## low-density amorphous structure of InGaZnO4 at 5.24 grams per cubic centimetre, O atom (bonded to 1 In and 3 Zn; 3.55 Å from the defect) at an O vacancy (charge 0; the missing O was bonded to 2 In and 2 Zn; nearest metals In at 2.1 Å, In at 2.1 Å, Zn at 2.5 Å, Zn at 2.6 Å and Ga at 3.7 Å)
HSE06 on r²SCAN geometries results
remark: such values missed their lab check; a learned potential made the glass; includes a lasting rearrangement of the glass; the sign means little, as η is near 1
¹⁷O quadrupole coupling constant (C_Q): -3.14 MHz